Calculated properties

Compound & Symmetry & System & Theory & C$_Q$(⁶⁹Ga) [MHz] & Spin-up minus spin-down electron count in the atom's Voronoi cell [electrons] \\
\hline
wurtzite GaN & P6$_3$mc & pair made of Si incorporated on the Ga sublattice and a Ga vacancy defect, charge -1, spin 1/2, about C1 symmetry, nucleus: Ga with 4 N at 1.94 to 1.96 Å, 4.74 Å from the atom with the most spin & PBEsol on HSE06 geometries & 3.05 & 0.003 \\